First-principles data

Crystal, Symmetry, Method, Remark, Energy relative to the Pmmm order [meV/atom]
VPdPt, Fmm2, mBEEF, doubtful: it includes the strain energy of another functional's geometry, -7.776
Cs4AuH3, Pmm2, r²SCAN, -, 0.002